Simulation summary

reaction MoCp(CO)2(NO)* → MoCp(CO)2* + NO* on Mo(110) precovered with 1.7 (Cp) per nm², A = 1.75 nm²
functional: optB88-vdW//rev-vdW-DF2
remark: the same calculation in rev-vdW-DF2 missed its lab check on clean surfaces' barriers; an adsorbed state may be short-lived; it may split as it lands; the barrier may be too high, as the path starts above the reactants' lowest state
reaction barrier measured from the adsorbed reactant: 0.73 eV

reaction Ru(CH2CHCHCH2)(PhEt)* → Ru(cyclo[C(CHCH3)CHCHCHCHCH])(CH2CHCHCH2)* + H* on Ru(0001) precovered with 0.6 PhEt per nm², 1.59 nm² cell, PhEt: ethylbenzene
functional: optB88-vdW//rev-vdW-DF2
remark: the same calculation in rev-vdW-DF2 missed its lab check on clean surfaces' barriers
reaction barrier measured from the adsorbed reactant: 0.36 eV
energy of the activated complex relative to the reactant in the gas phase: -2.38 eV
TS energy shift, covered minus clean surface, gas-referenced: 0.36 eV

reaction Ti(N(CH3)2)3(Cp)* → Ti(N(CH3)2)2(Cp)* + N(CH3)2* on Si-terminated C49-TiSi2(021) (axes a < c < b)
functional: optB88-vdW//rev-vdW-DF2
remark: the same calculation in rev-vdW-DF2 missed its lab check
reaction barrier measured from the adsorbed reactant: 0.69 eV
energy of the activated complex relative to the reactant in the gas phase: -0.65 eV

the reaction MoOI3* → MoI3* + O* on Si-terminated Mo3Si(110)
functional: rev-vdW-DF2
remark: this method missed its lab check
reaction barrier measured from the adsorbed reactant: 0.74 eV

reaction Rh(acac)(cod)* → Rh(CH3C(O)CHC(CH2)O)(cod)* + H* on Rh(111) precovered with 10.2 Si per nm², 1.57 nm² cell, acac: acetylacetonate, cod: 1,5-cyclooctadiene
functional: rev-vdW-DF2
remark: this method missed its lab check on clean surfaces' barriers; a bond is so stretched that an adsorbate may be little more than its pieces; an adsorbed state may be short-lived; the barrier may be far too high, as the path may not begin at the reactant's lowest pose; only an estimate, as no saddle converged
reaction barrier measured from the adsorbed reactant: 1.36 eV

dissociation of adsorbed CH3F into adsorbed CH3 and F on Ir(211)
functional: optB88-vdW//rev-vdW-DF2
remark: the same calculation in rev-vdW-DF2 missed its lab check
reaction barrier measured from the adsorbed reactant: 1.11 eV
energy of the activated complex relative to the reactant in the gas phase: 0.72 eV

decomposition of adsorbed CH2CC(C)CHCHC to adsorbed CH2CCCHCHC and adsorbed atomic carbon on Ni/Si-terminated NiSi(111)
functional: optB88-vdW//rev-vdW-DF2
remark: the same calculation in rev-vdW-DF2 missed its lab check
reaction barrier measured from the adsorbed reactant: 1.56 eV